When the TiN/Al0.67Sc0.33N/TiN stack in short circuit ((0001)-oriented wurtzite film, Ti-terminated (111) electrodes) (8 cation planes thick, ordered alloy with zigzag chains of the rarer cation, rock-salt TiN strained to fit the film, single domain, with Ga in place of all the outermost cations at its top interface, polarized away from the top interface, planes counted from the interface that the polarization points away from) is calculated with r2SCAN+rVV10 (remark: not checked against measurements; the electrode is strained by up to 5.6%; an interface reacted), the density of states at the Fermi level in cation plane 1 is 0.056 per eV per cation, the density of states at the Fermi level in cation plane 2 is 0.028 per eV per cation, the density of states at the Fermi level in cation plane 3 is 0.012 per eV per cation, the density of states at the Fermi level in cation plane 4 is 0.0025 per eV per cation, the density of states at the Fermi level in cation plane 5 is 0.00052 per eV per cation and the density of states at the Fermi level in cation plane 6 is 0.0010 per eV per cation.
We ran r2SCAN+rVV10 on a shorted capacitor of polar (Pca21) ZrO2 (001) between RhAl(110) electrodes (8 cation planes thick, CsCl-type RhAl strained to fit the film, abrupt single-domain model, polarization counted from cubic fluorite, polarized from bottom to top, with one O moved from the film's outermost layer into the electrode at the bottom interface, one per 80 Å², neutral cell, planes counted from the interface that the polarization points away from) (remark: not checked against measurements; the moved atom left the layer that it was put in) and found that its density of states at the Fermi level in cation plane 1 is 0.041 per eV per cation, its density of states at the Fermi level in cation plane 2 is 0.0020 per eV per cation, its density of states at the Fermi level in cation plane 3 is 0.00016 per eV per cation, its density of states at the Fermi level in cation plane 4 is 1.5e-05 per eV per cation, its density of states at the Fermi level in cation plane 5 is 2.9e-05 per eV per cation and its density of states at the Fermi level in cation plane 6 is 0.00038 per eV per cation.
We ran r2SCAN+rVV10 on a shorted capacitor of tetragonal (P4mm) KNbO3 (001) between Pt(001) electrodes (16 cation planes thick, ending in NbO2 below and KO above, fcc Pt strained to fit the film, abrupt single-domain model, polarized toward the top interface, planes counted from the interface that the polarization points away from) (remark: not checked against measurements) and found that its density of states at the Fermi level in cation plane 1 is 0.17 per eV per cation, its density of states at the Fermi level in cation plane 2 is 0.0054 per eV per cation, its density of states at the Fermi level in cation plane 3 is 0.0086 per eV per cation, its density of states at the Fermi level in cation plane 4 is 0.00014 per eV per cation, its density of states at the Fermi level in cation plane 5 is 0.00070 per eV per cation and its density of states at the Fermi level in cation plane 6 is 8.3e-06 per eV per cation.
When a short-circuited capacitor of tetragonal P4mm PbZr0.5Ti0.5O3(001) with VN(001) electrodes (17 cation planes thick, ending in PbO, ordered alloy, rock-salt VN strained to fit the film, abrupt single-domain model, planes counted from the interface that the polarization points away from) is calculated with r2SCAN+rVV10 (remark: not checked against measurements), the density of states at the Fermi level in cation plane 1 is 0.069 per eV per cation, the density of states at the Fermi level in cation plane 2 is 0.11 per eV per cation, the density of states at the Fermi level in cation plane 3 is 0.0048 per eV per cation, the density of states at the Fermi level in cation plane 4 is 0.053 per eV per cation, the density of states at the Fermi level in cation plane 5 is 0.00059 per eV per cation and the density of states at the Fermi level in cation plane 6 is 0.0092 per eV per cation.
We ran r2SCAN+rVV10 on a shorted Pt(111)/w-Al0.67Sc0.33N(0001)/W(110) stack, listed bottom/film/top (8 cation planes thick, ordered alloy with zigzag chains of the rarer cation, fcc Pt and bcc W strained to fit the film, abrupt single-domain model, polarized toward the top interface, planes counted from the interface that the polarization points away from) (remark: not checked against measurements; an electrode reconstructed) and found that its density of states at the Fermi level in cation plane 1 is 0.022 per eV per cation, its density of states at the Fermi level in cation plane 2 is 0.0034 per eV per cation, its density of states at the Fermi level in cation plane 3 is 0.00037 per eV per cation, its density of states at the Fermi level in cation plane 4 is 0.00011 per eV per cation, its density of states at the Fermi level in cation plane 5 is 0.00026 per eV per cation and its density of states at the Fermi level in cation plane 6 is 0.0013 per eV per cation.
When a short-circuited Mo(110)/Hf0.5Zr0.5O2(001)/Mo(110) capacitor with a polar Pca2_1 film (8 cation planes thick, ordered alloy, bcc Mo strained to fit the film, abrupt single-domain model, polarization counted from cubic fluorite, with Mg in place of all the outermost cations and 1 O removed for each outermost cation at its top interface, polarized away from the top interface, planes counted from the interface that the polarization points away from) is calculated with r2SCAN+rVV10 (remark: not checked against measurements; the film became distorted at an interface), the density of states at the Fermi level in cation plane 1 is 0.015 per eV per cation, the density of states at the Fermi level in cation plane 2 is 0.0043 per eV per cation, the density of states at the Fermi level in cation plane 3 is 0.00043 per eV per cation, the density of states at the Fermi level in cation plane 4 is 3.4e-05 per eV per cation, the density of states at the Fermi level in cation plane 5 is 4.6e-05 per eV per cation and the density of states at the Fermi level in cation plane 6 is 0.00059 per eV per cation.
When the NiSi2/Al0.86B0.14N/NiSi2 stack in short circuit ((0001)-oriented wurtzite film, Si-terminated (111) electrodes) (8 cation planes thick, ordered alloy with zigzag chains of the rarer cation, fluorite-type NiSi2 strained to fit the film, abrupt single-domain model, planes counted from the interface that the polarization points away from) is calculated with r2SCAN+rVV10 (remark: not checked against measurements; the electrode is strained by up to 5.8%; an electrode reconstructed), the density of states at the Fermi level in cation plane 1 is 0.0057 per eV per cation, the density of states at the Fermi level in cation plane 2 is 0.00096 per eV per cation, the density of states at the Fermi level in cation plane 3 is 9e-05 per eV per cation, the density of states at the Fermi level in cation plane 4 is 1.5e-05 per eV per cation, the density of states at the Fermi level in cation plane 5 is 5.2e-05 per eV per cation and the density of states at the Fermi level in cation plane 6 is 0.00046 per eV per cation.
When a short-circuited Ru(0001)/ZrO2(111)/Ru(0001) capacitor with a polar Pca2_1 film (6 cation planes thick, hcp Ru strained to fit the film, abrupt single-domain model, polarization counted from cubic fluorite, with 1/2 N added for each outermost cation at its top interface, polarized away from the top interface, planes counted from the interface that the polarization points away from) is calculated with r2SCAN+rVV10 (remark: not checked against measurements), the density of states at the Fermi level in cation plane 1 is 0.030 per eV per cation, the density of states at the Fermi level in cation plane 2 is 0.0016 per eV per cation, the density of states at the Fermi level in cation plane 3 is 0.00012 per eV per cation, the density of states at the Fermi level in cation plane 4 is 0.00027 per eV per cation, the density of states at the Fermi level in cation plane 5 is 0.0047 per eV per cation and the density of states at the Fermi level in cation plane 6 is 0.10 per eV per cation.